Simulation summary

When the Mössbauer signal from 119Sn nuclei in TiCuSn (P6<sub>3</sub>mc) is calculated with r2SCAN, the Sn isomer shift relative to CaSnO<sub>3</sub> or SnO<sub>2</sub> is 1.53 mm/s, the Sn quadrupole splitting is -0.71 mm/s, the main component V<sub>zz</sub> of the EFG tensor at Sn is 8.51 ×10²¹ V/m² and the tin electric field gradient (EFG) asymmetry parameter is 0.02. When the 119Sn Mössbauer spectrum of Zn2Sn2AsP3 (C2) is calculated with r2SCAN, the Sn isomer shift relative to CaSnO<sub>3</sub> or SnO<sub>2</sub> is 1.68 mm/s, the Sn quadrupole splitting is 0.07 mm/s, the main component V<sub>zz</sub> of the EFG tensor at Sn is -0.77 ×10²¹ V/m² and the tin electric field gradient (EFG) asymmetry parameter is 0.39. We ran r2SCAN on the Mössbauer signal from 119Sn nuclei in BaMgAl<sub>2</sub>Sn (Imm2) and found that its Sn isomer shift relative to CaSnO<sub>3</sub> or SnO<sub>2</sub> is 1.87 mm/s, its Sn quadrupole splitting is 1.26 mm/s, its main component V<sub>zz</sub> of the EFG tensor at Sn is -15.1 ×10²¹ V/m² and its tin electric field gradient (EFG) asymmetry parameter is 0.16. We ran r2SCAN on the 119Sn Mössbauer spectrum of NiSnTaO6 (P42nm) and found that its Sn isomer shift relative to CaSnO<sub>3</sub> or SnO<sub>2</sub> is 0.10 mm/s, its Sn quadrupole splitting is 0.53 mm/s, its main component V<sub>zz</sub> of the EFG tensor at Sn is -6.24 ×10²¹ V/m² and its tin electric field gradient (EFG) asymmetry parameter is 0.32. We ran r2SCAN on the Mössbauer signal from 119Sn nuclei in LaMg<sub>2</sub>Zn<sub>2</sub>Sn<sub>2</sub> (R-3m) and found that its Sn isomer shift relative to CaSnO<sub>3</sub> or SnO<sub>2</sub> is 1.93 mm/s, its Sn quadrupole splitting is 0.62 mm/s, its main component V<sub>zz</sub> of the EFG tensor at Sn is -7.48 ×10²¹ V/m² and its tin electric field gradient (EFG) asymmetry parameter is 0.00. When the 119Sn Mössbauer spectrum of Ce3Pt3InSn2 (Amm2) is calculated with r2SCAN, the Sn isomer shift relative to CaSnO<sub>3</sub> or SnO<sub>2</sub> is 1.77 mm/s, the Sn quadrupole splitting is -0.77 mm/s, the main component V<sub>zz</sub> of the EFG tensor at Sn is 9.00 ×10²¹ V/m² and the tin electric field gradient (EFG) asymmetry parameter is 0.42. When the Mössbauer signal from 119Sn nuclei in CeZnSn (P6<sub>3</sub>/mmc) is calculated with r2SCAN, the Sn isomer shift relative to CaSnO<sub>3</sub> or SnO<sub>2</sub> is 1.76 mm/s and the tin electric field gradient (EFG) asymmetry parameter is 0.00. When the Mössbauer signal from 119Sn nuclei in Sn<sub>2</sub>Se<sub>2</sub>S (Immm) is calculated with r²SCAN+rVV10, the Sn isomer shift relative to CaSnO<sub>3</sub> or SnO<sub>2</sub> is 2.57 mm/s, the Sn quadrupole splitting is -0.79 mm/s, the main component V<sub>zz</sub> of the EFG tensor at Sn is 9.58 ×10²¹ V/m² and the tin electric field gradient (EFG) asymmetry parameter is 0.04. When the Mössbauer signal from 119Sn nuclei in BaGa<sub>2</sub>SnS<sub>6</sub> (C2/c) is calculated with r²SCAN+rVV10, the Sn isomer shift relative to CaSnO<sub>3</sub> or SnO<sub>2</sub> is 1.28 mm/s, the Sn quadrupole splitting is -0.49 mm/s, the main component V<sub>zz</sub> of the EFG tensor at Sn is 5.48 ×10²¹ V/m² and the tin electric field gradient (EFG) asymmetry parameter is 0.69. When the Mössbauer signal from 119Sn nuclei in LiTlSnSe<sub>2</sub> (C2/m) is calculated with r²SCAN+rVV10, the Sn isomer shift relative to CaSnO<sub>3</sub> or SnO<sub>2</sub> is 3.02 mm/s, the Sn quadrupole splitting is 1.04 mm/s, the main component V<sub>zz</sub> of the EFG tensor at Sn is -12.5 ×10²¹ V/m² and the tin electric field gradient (EFG) asymmetry parameter is 0.13. We ran r2SCAN on the Mössbauer signal from 119Sn nuclei in TmCoSn (Pnma) and found that its Sn isomer shift relative to CaSnO<sub>3</sub> or SnO<sub>2</sub> is 1.60 mm/s, its Sn quadrupole splitting is -0.52 mm/s, its main component V<sub>zz</sub> of the EFG tensor at Sn is 6.09 ×10²¹ V/m² and its tin electric field gradient (EFG) asymmetry parameter is 0.46. We ran r2SCAN on the 119Sn Mössbauer spectrum of V4GaSn (P4/mmm) and found that its Sn isomer shift relative to CaSnO<sub>3</sub> or SnO<sub>2</sub> is 1.60 mm/s, its Sn quadrupole splitting is 1.00 mm/s, its main component V<sub>zz</sub> of the EFG tensor at Sn is -12.1 ×10²¹ V/m² and its tin electric field gradient (EFG) asymmetry parameter is 0.00. We ran r2SCAN on the Mössbauer signal from 119Sn nuclei in BaAgSn (P6<sub>3</sub>/mmc) and found that its Sn isomer shift relative to CaSnO<sub>3</sub> or SnO<sub>2</sub> is 1.98 mm/s, its Sn quadrupole splitting is 0.81 mm/s, its main component V<sub>zz</sub> of the EFG tensor at Sn is -9.73 ×10²¹ V/m² and its tin electric field gradient (EFG) asymmetry parameter is 0.00. We ran r2SCAN on the Mössbauer signal from 119Sn nuclei in Y<sub>8</sub>NiSn<sub>2</sub> (C2/m) and found that its Sn isomer shift relative to CaSnO<sub>3</sub> or SnO<sub>2</sub> is 1.73 mm/s, its Sn quadrupole splitting is -0.85 mm/s, its main component V<sub>zz</sub> of the EFG tensor at Sn is 10.2 ×10²¹ V/m² and its tin electric field gradient (EFG) asymmetry parameter is 0.20. We ran r²SCAN+rVV10 on the 119Sn Mössbauer spectrum of Rb2Pu2SnSe6 (C2/m) and found that its Sn isomer shift relative to CaSnO<sub>3</sub> or SnO<sub>2</sub> is 1.59 mm/s, its Sn quadrupole splitting is 0.30 mm/s, its main component V<sub>zz</sub> of the EFG tensor at Sn is -3.47 ×10²¹ V/m² and its tin electric field gradient (EFG) asymmetry parameter is 0.60. We ran r²SCAN+rVV10 on the Mössbauer signal from 119Sn nuclei in Y<sub>4</sub>SnPSe<sub>2</sub> (P2/m) and found that its Sn isomer shift relative to CaSnO<sub>3</sub> or SnO<sub>2</sub> is 1.92 mm/s, its Sn quadrupole splitting is -0.11 mm/s, its main component V<sub>zz</sub> of the EFG tensor at Sn is 1.17 ×10²¹ V/m² and its tin electric field gradient (EFG) asymmetry parameter is 0.77. We ran r2SCAN on the Mössbauer signal from 119Sn nuclei in AgIn<sub>4</sub>SnS<sub>8</sub> (R3m) and found that its Sn isomer shift relative to CaSnO<sub>3</sub> or SnO<sub>2</sub> is 2.37 mm/s, its Sn quadrupole splitting is 0.18 mm/s, its main component V<sub>zz</sub> of the EFG tensor at Sn is -2.15 ×10²¹ V/m² and its tin electric field gradient (EFG) asymmetry parameter is 0.00. We ran r²SCAN+rVV10 on the Mössbauer signal from 119Sn nuclei in CrSnSe<sub>3</sub> (R-3) and found that its Sn isomer shift relative to CaSnO<sub>3</sub> or SnO<sub>2</sub> is 1.91 mm/s, its Sn quadrupole splitting is 0.86 mm/s, its main component V<sub>zz</sub> of the EFG tensor at Sn is -10.4 ×10²¹ V/m² and its tin electric field gradient (EFG) asymmetry parameter is 0.00. When the 119Sn Mössbauer spectrum of Ca4Zn3Sn (R-3m) is calculated with r2SCAN, the Sn isomer shift relative to CaSnO<sub>3</sub> or SnO<sub>2</sub> is 2.03 mm/s, the Sn quadrupole splitting is 0.00 mm/s, the main component V<sub>zz</sub> of the EFG tensor at Sn is -0.029 ×10²¹ V/m² and the tin electric field gradient (EFG) asymmetry parameter is 0.00. We ran r²SCAN+rVV10 on the 119Sn Mössbauer spectrum of CdSnAsP (R3m) and found that its Sn isomer shift relative to CaSnO<sub>3</sub> or SnO<sub>2</sub> is 1.84 mm/s, its Sn quadrupole splitting is 1.05 mm/s, its main component V<sub>zz</sub> of the EFG tensor at Sn is -12.7 ×10²¹ V/m² and its tin electric field gradient (EFG) asymmetry parameter is 0.00. We ran r2SCAN on the Mössbauer signal from 119Sn nuclei in LaRu<sub>2</sub>SnP (P4/nmm) and found that its Sn isomer shift relative to CaSnO<sub>3</sub> or SnO<sub>2</sub> is 1.64 mm/s, its Sn quadrupole splitting is 1.02 mm/s, its main component V<sub>zz</sub> of the EFG tensor at Sn is -12.3 ×10²¹ V/m² and its tin electric field gradient (EFG) asymmetry parameter is 0.00. When the 119Sn Mössbauer spectrum of Mg2Rh4InSn (P4/mmm) is calculated with r2SCAN, the Sn isomer shift relative to CaSnO<sub>3</sub> or SnO<sub>2</sub> is 1.25 mm/s, the Sn quadrupole splitting is -0.02 mm/s, the main component V<sub>zz</sub> of the EFG tensor at Sn is 0.28 ×10²¹ V/m² and the tin electric field gradient (EFG) asymmetry parameter is 0.00. We ran r2SCAN on the Mössbauer signal from 119Sn nuclei in BaAu<sub>3</sub>Sn (I4mm) and found that its Sn isomer shift relative to CaSnO<sub>3</sub> or SnO<sub>2</sub> is 1.89 mm/s, its Sn quadrupole splitting is 0.10 mm/s, its main component V<sub>zz</sub> of the EFG tensor at Sn is -1.23 ×10²¹ V/m² and its tin electric field gradient (EFG) asymmetry parameter is 0.00. We ran r2SCAN on the Mössbauer signal from 119Sn nuclei in RhPtCuSn (F-43m) and found that its Sn isomer shift relative to CaSnO<sub>3</sub> or SnO<sub>2</sub> is 1.18 mm/s and its Sn quadrupole splitting is 0.00 mm/s. When the Mössbauer signal from 119Sn nuclei in Mg<sub>5</sub>In<sub>12</sub>Sn<sub>2</sub> (C2/m) is calculated with r2SCAN, the Sn isomer shift relative to CaSnO<sub>3</sub> or SnO<sub>2</sub> is 2.69 mm/s, the Sn quadrupole splitting is -0.27 mm/s, the main component V<sub>zz</sub> of the EFG tensor at Sn is 3.21 ×10²¹ V/m² and the tin electric field gradient (EFG) asymmetry parameter is 0.18. When the 119Sn Mössbauer spectrum of SrSnVO5 (C2/c) is calculated with r2SCAN, the Sn isomer shift relative to CaSnO<sub>3</sub> or SnO<sub>2</sub> is 0.19 mm/s, the Sn quadrupole splitting is 1.36 mm/s, the main component V<sub>zz</sub> of the EFG tensor at Sn is -16.3 ×10²¹ V/m² and the tin electric field gradient (EFG) asymmetry parameter is 0.24. When the Mössbauer signal from 119Sn nuclei in YCo<sub>3</sub>Sn<sub>2</sub> (P6/mmm) is calculated with r2SCAN, the Sn isomer shift relative to CaSnO<sub>3</sub> or SnO<sub>2</sub> is 1.55 mm/s, the Sn quadrupole splitting is 1.17 mm/s, the main component V<sub>zz</sub> of the EFG tensor at Sn is -14.2 ×10²¹ V/m² and the tin electric field gradient (EFG) asymmetry parameter is 0.00. When the Mössbauer signal from 119Sn nuclei in La<sub>4</sub>SnSi<sub>3</sub> (Cm) is calculated with r2SCAN, the Sn isomer shift relative to CaSnO<sub>3</sub> or SnO<sub>2</sub> is 1.94 mm/s, the Sn quadrupole splitting is 1.42 mm/s, the main component V<sub>zz</sub> of the EFG tensor at Sn is -16.1 ×10²¹ V/m² and the tin electric field gradient (EFG) asymmetry parameter is 0.61. When the 119Sn Mössbauer spectrum of La2Ni4SnSb3 (P-4m2) is calculated with r2SCAN, the Sn isomer shift relative to CaSnO<sub>3</sub> or SnO<sub>2</sub> is 1.87 mm/s, the Sn quadrupole splitting is 1.52 mm/s, the main component V<sub>zz</sub> of the EFG tensor at Sn is -18.3 ×10²¹ V/m² and the tin electric field gradient (EFG) asymmetry parameter is 0.00. We ran r2SCAN on the Mössbauer signal from 119Sn nuclei in Ce<sub>3</sub>NiPt<sub>2</sub>InSn<sub>2</sub> (Amm2) and found that its Sn isomer shift relative to CaSnO<sub>3</sub> or SnO<sub>2</sub> is 1.81 mm/s, its Sn quadrupole splitting is -0.89 mm/s, its main component V<sub>zz</sub> of the EFG tensor at Sn is 9.65 ×10²¹ V/m² and its tin electric field gradient (EFG) asymmetry parameter is 0.83. We ran r2SCAN on the Mössbauer signal from 119Sn nuclei in SnTa<sub>2</sub>O<sub>6</sub> (C2/m) and found that its Sn isomer shift relative to CaSnO<sub>3</sub> or SnO<sub>2</sub> is 4.46 mm/s, its Sn quadrupole splitting is -0.33 mm/s, its main component V<sub>zz</sub> of the EFG tensor at Sn is 3.92 ×10²¹ V/m² and its tin electric field gradient (EFG) asymmetry parameter is 0.21. We ran r2SCAN on the Mössbauer signal from 119Sn nuclei in Ag<sub>3</sub>Au<sub>12</sub>Sn (P4/mmm) and found that its Sn isomer shift relative to CaSnO<sub>3</sub> or SnO<sub>2</sub> is 2.23 mm/s, its Sn quadrupole splitting is -0.21 mm/s, its main component V<sub>zz</sub> of the EFG tensor at Sn is 2.51 ×10²¹ V/m² and its tin electric field gradient (EFG) asymmetry parameter is 0.00.